First-principles data

With r²SCAN+SOC, we obtain for V₂Ni₃Si (P6₃/mmc) a magnetic anisotropy energy density of -0.088 MJ/m³ and an anisotropy energy E_ani of -0.019 meV per magnetic atom.